First-principles data

With vdW-DF2, we obtain for the cobalt rhodium oxide CoRhO4 (P2/m) (remark: doubtful: the cell and its end members may not have kept one structure) an energy of mixing from CoO2 and RhO2 in the R-3m structure of 16.05 meV/atom. Calculations on the cobalt rhodium oxide CoRh3O8 (R-3m) with HSE06+D3(BJ) (remark: doubtful: the cell and its end members may not have kept one structure) yield an energy of mixing from CoO2 and RhO2 in the R-3m structure of 10.75 meV/atom.